Relaxed structures from a DFT study of an adatom of In on free-standing monolayer 2H-MoSe2

They can include metastable forms and reference structures, such as a clean host or a free molecule. Learned potentials proposed many of the starting structures, and made any amorphous part.

A slab (InMo36Se72, charge -2, net moment 1 μB), relaxed in r2SCAN+rVV10:
109
Lattice="19.822 0 0 -9.911 17.1663 0 0 0 19" pbc="T T F"
Se 16.471 1.938 6.738
Se 3.329 1.894 6.799
Se 6.613 1.905 6.821
Se 9.913 1.906 6.813
Se 13.21 1.914 6.824
Se -1.655 4.77 6.834
Se 1.65 4.769 6.827
Se 4.958 4.763 6.818
Se 8.26 4.767 6.815
Se 11.563 4.77 6.816
Se 14.861 4.773 6.824
Se -3.303 7.634 6.815
Se -0.003 7.64 6.809
Se 3.301 7.632 6.814
Se 6.608 7.631 6.812
Se 9.914 7.631 6.815
Se 13.219 7.631 6.814
Se -4.952 10.494 6.817
Se -1.654 10.496 6.815
Se 1.648 10.494 6.813
Se 4.954 10.495 6.814
Se 8.267 10.493 6.818
Se 11.57 10.489 6.821
Se 9.938 13.339 6.799
Se -6.606 13.355 6.828
Se -3.305 13.354 6.816
Se -0.004 13.354 6.815
Se 3.294 13.351 6.809
Se 6.607 13.356 6.827
Se -4.957 16.213 6.829
Se -1.652 16.211 6.817
Se 1.65 16.213 6.816
Se 4.954 16.218 6.834
Se -0.02 1.94 6.879
Se -8.274 16.224 6.851
Se 8.223 16.217 6.88
Mo -0.002 0.004 8.503
Mo 3.32 0.022 8.488
Mo 6.616 -0.002 8.476
Mo 9.909 0.002 8.471
Mo 13.199 0.006 8.474
Mo 16.458 0.15 8.484
Mo 18.014 2.842 8.484
Mo 1.752 2.856 8.481
Mo 4.96 2.851 8.479
Mo 8.267 2.858 8.471
Mo 11.553 2.865 8.472
Mo 14.88 2.856 8.483
Mo 3.313 5.727 8.47
Mo 6.61 5.725 8.468
Mo 9.911 5.724 8.469
Mo 13.208 5.731 8.472
Mo 16.508 5.736 8.474
Mo 0.004 5.757 8.476
Mo -4.956 8.587 8.471
Mo -1.647 8.591 8.471
Mo 1.643 8.59 8.469
Mo 4.957 8.584 8.466
Mo 8.259 8.582 8.468
Mo 11.571 8.58 8.471
Mo -6.6 11.441 8.476
Mo -0.003 11.448 8.47
Mo 6.61 11.437 8.47
Mo 9.924 11.448 8.479
Mo -3.303 11.452 8.472
Mo 3.294 11.451 8.469
Mo 8.316 14.223 8.481
Mo -4.945 14.301 8.48
Mo -1.656 14.303 8.473
Mo 1.649 14.3 8.471
Mo 4.928 14.287 8.476
Mo 11.554 14.283 8.488
Se 6.62 1.908 10.129
Se 9.912 1.906 10.129
Se 13.201 1.913 10.13
Se -0.016 1.983 10.112
Se -1.661 4.783 10.12
Se 1.66 4.784 10.122
Se 4.962 4.773 10.125
Se 8.26 4.77 10.123
Se 11.56 4.772 10.126
Se 14.857 4.781 10.129
Se -3.303 7.638 10.128
Se -0.001 7.647 10.135
Se 3.304 7.635 10.121
Se 6.606 7.632 10.122
Se 9.912 7.63 10.123
Se 13.218 7.632 10.129
Se -4.949 10.49 10.129
Se -1.652 10.496 10.127
Se 1.649 10.494 10.125
Se 4.952 10.49 10.121
Se 8.26 10.485 10.125
Se 11.571 10.482 10.129
Se -6.596 13.343 10.135
Se 3.289 13.346 10.135
Se 6.6 13.339 10.122
Se -3.298 13.35 10.134
Se -0.003 13.352 10.127
Se -8.243 16.205 10.149
Se -4.941 16.21 10.135
Se -1.647 16.21 10.129
Se 1.647 16.211 10.128
Se 4.939 16.217 10.12
Se 8.188 16.192 10.111
Se 3.342 1.904 10.172
Se 16.468 1.94 10.24
Se 9.936 13.322 10.172
In 19.628 0.114 12.262

A slab (InMo36Se72, charge -2, net moment 1 μB), relaxed in r2SCAN+rVV10:
109
Lattice="19.822 0 0 -9.911 17.1663 0 0 0 19" pbc="T T F"
Se 9.917 13.303 6.743
Se -0.005 1.893 6.844
Se 3.299 1.932 6.801
Se 6.603 1.914 6.814
Se 9.91 1.91 6.808
Se 13.218 1.916 6.814
Se 16.513 1.947 6.788
Se -1.651 4.77 6.825
Se 1.649 4.768 6.823
Se 4.953 4.774 6.816
Se 8.256 4.772 6.81
Se 11.563 4.773 6.81
Se 14.865 4.78 6.815
Se -3.301 7.634 6.811
Se 0 7.631 6.81
Se 3.3 7.632 6.811
Se 6.604 7.633 6.808
Se 9.911 7.631 6.811
Se 13.216 7.636 6.808
Se -4.952 10.492 6.811
Se -1.65 10.49 6.81
Se 1.65 10.489 6.81
Se 4.953 10.492 6.811
Se 8.263 10.487 6.82
Se 11.564 10.485 6.817
Se -6.605 13.35 6.828
Se -3.299 13.348 6.806
Se 3.296 13.348 6.804
Se 0 13.351 6.809
Se 6.608 13.35 6.829
Se -4.958 16.213 6.823
Se -1.653 16.213 6.812
Se 1.653 16.213 6.81
Se 4.957 16.214 6.825
Se -8.251 16.185 6.873
Se 8.232 16.185 6.877
Mo 6.612 0.008 8.467
Mo 9.911 0.006 8.463
Mo 13.206 0.01 8.466
Mo 19.811 0.002 8.498
Mo 3.346 0.078 8.478
Mo 16.47 0.11 8.478
Mo 1.671 2.866 8.484
Mo 4.947 2.868 8.474
Mo 8.261 2.864 8.464
Mo 11.559 2.865 8.464
Mo 14.873 2.877 8.474
Mo 18.138 2.864 8.483
Mo -3.307 5.735 8.471
Mo 0.003 5.738 8.474
Mo 3.303 5.731 8.471
Mo 6.606 5.732 8.466
Mo 9.909 5.724 8.464
Mo 13.213 5.736 8.466
Mo -4.955 8.583 8.466
Mo -1.646 8.584 8.467
Mo 1.646 8.582 8.467
Mo 4.954 8.582 8.466
Mo 8.255 8.574 8.467
Mo 11.567 8.576 8.467
Mo -6.602 11.431 8.47
Mo -3.295 11.45 8.466
Mo 0 11.444 8.465
Mo 3.296 11.449 8.466
Mo 6.602 11.431 8.469
Mo 9.917 11.459 8.477
Mo 8.351 14.184 8.48
Mo 11.485 14.189 8.479
Mo -4.927 14.296 8.473
Mo -1.653 14.296 8.465
Mo 1.652 14.298 8.465
Mo 4.923 14.29 8.472
Se -0.004 1.931 10.143
Se 6.613 1.913 10.122
Se 9.91 1.909 10.118
Se 13.208 1.916 10.121
Se -1.656 4.786 10.127
Se 1.654 4.784 10.129
Se 4.959 4.78 10.123
Se 8.258 4.772 10.118
Se 11.561 4.772 10.118
Se 14.86 4.786 10.124
Se -3.302 7.639 10.124
Se 0 7.639 10.129
Se 3.302 7.637 10.123
Se 6.604 7.633 10.123
Se 9.911 7.628 10.121
Se 13.216 7.635 10.124
Se -4.948 10.489 10.123
Se -1.649 10.491 10.122
Se 1.649 10.491 10.121
Se 4.95 10.489 10.122
Se 8.257 10.479 10.122
Se 11.569 10.477 10.125
Se -6.597 13.338 10.119
Se -3.292 13.346 10.13
Se 3.289 13.345 10.131
Se 6.599 13.337 10.116
Se 0 13.351 10.12
Se -8.213 16.168 10.112
Se -4.94 16.214 10.12
Se -1.648 16.213 10.117
Se 1.648 16.214 10.118
Se 4.939 16.215 10.117
Se 8.193 16.164 10.104
Se 3.315 1.94 10.161
Se 16.499 1.955 10.174
Se 9.918 13.296 10.224
In 9.894 16.968 12.257

A slab (InMo36Se72, charge -2, net moment 3 μB), relaxed in r2SCAN+rVV10:
109
Lattice="19.822 0 0 -9.911 17.1663 0 0 0 19" pbc="T T F"
Se 3.314 1.897 6.737
Se 6.609 1.906 6.745
Se 9.912 1.907 6.74
Se 13.215 1.913 6.749
Se 16.5 1.919 6.707
Se -1.657 4.769 6.748
Se 1.652 4.768 6.746
Se 4.956 4.766 6.74
Se 8.259 4.768 6.741
Se 11.562 4.77 6.741
Se 14.863 4.767 6.75
Se -3.304 7.632 6.744
Se -0.002 7.631 6.74
Se 3.302 7.632 6.74
Se 6.608 7.63 6.735
Se 9.912 7.631 6.741
Se 13.217 7.63 6.74
Se -4.954 10.493 6.744
Se -1.653 10.494 6.743
Se 1.649 10.493 6.74
Se 4.953 10.492 6.74
Se 8.262 10.492 6.74
Se 11.566 10.491 6.745
Se 9.926 13.35 6.738
Se -3.304 13.353 6.742
Se -0.003 13.353 6.743
Se 3.303 13.354 6.74
Se 6.608 13.353 6.746
Se -8.256 16.212 6.744
Se -1.653 16.212 6.744
Se 1.651 16.213 6.745
Se 4.953 16.219 6.748
Se -0.011 1.917 6.778
Se -6.607 13.354 6.753
Se -4.957 16.213 6.753
Se 8.247 16.219 6.778
Mo 3.301 0.005 8.409
Mo 6.613 0 8.401
Mo 9.908 0.004 8.397
Mo 13.209 0.003 8.399
Mo 16.478 0.076 8.403
Mo 1.706 2.863 8.398
Mo 4.956 2.86 8.4
Mo 8.266 2.858 8.395
Mo 11.554 2.866 8.397
Mo 14.882 2.853 8.405
Mo 18.085 2.859 8.403
Mo -3.308 5.727 8.399
Mo -0.003 5.733 8.399
Mo 3.31 5.724 8.394
Mo 6.605 5.727 8.393
Mo 9.912 5.723 8.394
Mo 13.207 5.729 8.397
Mo -1.645 8.587 8.397
Mo 1.645 8.588 8.394
Mo 4.961 8.581 8.391
Mo 8.254 8.584 8.392
Mo 11.569 8.58 8.395
Mo 14.862 8.586 8.397
Mo -6.603 11.442 8.401
Mo 0 11.445 8.396
Mo 3.297 11.45 8.394
Mo 6.61 11.439 8.394
Mo 9.912 11.446 8.399
Mo -3.304 11.45 8.399
Mo -4.945 14.3 8.404
Mo -1.656 14.304 8.399
Mo 1.653 14.299 8.397
Mo 4.946 14.304 8.4
Mo 8.284 14.259 8.398
Mo 11.559 14.306 8.409
Mo -9.876 17.148 8.412
Se -0.007 1.942 10.05
Se 1.659 4.778 10.047
Se 8.258 4.771 10.047
Se 3.305 7.633 10.045
Se 6.607 7.631 10.049
Se 9.909 7.63 10.047
Se 4.954 10.489 10.045
Se 6.604 13.342 10.048
Se 8.228 16.203 10.05
Se 3.323 1.908 10.073
Se 6.613 1.91 10.051
Se 9.911 1.908 10.053
Se 13.207 1.912 10.053
Se 16.502 1.918 10.112
Se -1.66 4.777 10.052
Se 4.959 4.774 10.05
Se 11.559 4.771 10.051
Se 14.86 4.774 10.053
Se -3.304 7.635 10.051
Se 0 7.635 10.053
Se 13.215 7.631 10.053
Se -4.953 10.49 10.053
Se -1.651 10.494 10.052
Se 1.651 10.492 10.05
Se 8.257 10.486 10.05
Se 11.564 10.486 10.051
Se -6.601 13.346 10.059
Se 9.921 13.336 10.072
Se -3.299 13.35 10.059
Se -0.001 13.351 10.052
Se 3.3 13.35 10.054
Se -8.245 16.206 10.088
Se -4.947 16.211 10.059
Se -1.649 16.212 10.054
Se 1.648 16.212 10.051
Se 4.945 16.218 10.052
In 19.486 0.198 12.293

A slab (InMo36Se72, charge -2, net moment 1 μB), relaxed in r2SCAN+rVV10:
109
Lattice="19.822 0 0 -9.911 17.1663 0 0 0 19" pbc="T T F"
Se 3.36 1.93 6.744
Se 6.624 1.913 6.815
Se 9.918 1.907 6.806
Se 13.216 1.906 6.814
Se 16.493 1.896 6.787
Se -1.64 4.77 6.825
Se 1.665 4.773 6.828
Se 4.972 4.771 6.818
Se 8.269 4.772 6.808
Se 11.571 4.769 6.809
Se 14.872 4.765 6.812
Se -3.292 7.632 6.808
Se 0.011 7.643 6.802
Se 3.313 7.635 6.809
Se 6.614 7.635 6.806
Se 9.918 7.634 6.808
Se 13.224 7.632 6.806
Se -4.945 10.495 6.81
Se -1.64 10.495 6.807
Se 1.664 10.497 6.809
Se 4.963 10.496 6.809
Se 8.265 10.494 6.815
Se 11.567 10.495 6.812
Se 9.9 13.348 6.801
Se -6.597 13.357 6.821
Se -3.288 13.353 6.804
Se 0.013 13.354 6.809
Se 3.313 13.355 6.808
Se 6.618 13.359 6.821
Se -4.942 16.216 6.826
Se -1.64 16.212 6.81
Se 1.66 16.212 6.81
Se 4.966 16.215 6.825
Se 8.28 16.228 6.844
Se 0.021 1.949 6.876
Se -8.222 16.224 6.872
Mo 0.003 0.012 8.498
Mo 6.633 0.006 8.468
Mo 9.923 0.004 8.465
Mo 13.213 0.001 8.47
Mo 16.512 0.032 8.483
Mo 3.375 0.127 8.478
Mo 1.813 2.847 8.479
Mo 4.959 2.852 8.476
Mo 8.279 2.865 8.465
Mo 11.562 2.859 8.464
Mo 14.867 2.852 8.473
Mo 18.061 2.851 8.477
Mo -3.305 5.729 8.465
Mo 3.324 5.738 8.467
Mo 6.625 5.735 8.465
Mo 9.92 5.726 8.462
Mo 13.222 5.727 8.462
Mo 0.011 5.762 8.471
Mo -4.949 8.583 8.461
Mo -1.635 8.591 8.463
Mo 1.656 8.591 8.464
Mo 4.967 8.589 8.464
Mo 8.261 8.583 8.464
Mo 11.572 8.584 8.462
Mo -6.601 11.44 8.465
Mo 0.012 11.449 8.463
Mo 6.611 11.445 8.469
Mo -3.285 11.454 8.463
Mo 3.313 11.454 8.465
Mo 9.913 11.452 8.472
Mo 11.531 14.235 8.477
Mo -4.924 14.289 8.471
Mo -1.641 14.298 8.465
Mo 1.665 14.303 8.466
Mo 4.955 14.298 8.473
Mo 8.276 14.29 8.482
Se 6.634 1.912 10.124
Se 9.919 1.907 10.123
Se 13.207 1.909 10.123
Se 0.02 1.994 10.103
Se -1.65 4.786 10.115
Se 1.673 4.788 10.115
Se 4.976 4.78 10.12
Se 8.272 4.774 10.119
Se 11.57 4.772 10.116
Se 14.867 4.775 10.12
Se -3.295 7.636 10.116
Se 3.314 7.64 10.12
Se 6.615 7.635 10.121
Se 9.919 7.633 10.116
Se 13.224 7.633 10.117
Se 0.01 7.65 10.13
Se -4.943 10.491 10.115
Se -1.64 10.495 10.118
Se 1.662 10.497 10.119
Se 4.96 10.492 10.121
Se 8.263 10.486 10.121
Se 11.572 10.486 10.12
Se -6.589 13.341 10.12
Se -3.282 13.348 10.128
Se 6.607 13.346 10.129
Se 0.012 13.352 10.12
Se 3.306 13.351 10.128
Se -8.186 16.2 10.112
Se -4.926 16.215 10.117
Se -1.636 16.211 10.121
Se 1.655 16.211 10.122
Se 4.95 16.211 10.126
Se 8.247 16.208 10.143
Se 3.367 1.933 10.222
Se 16.478 1.905 10.175
Se 9.902 13.33 10.158
In 0.169 0.122 12.256
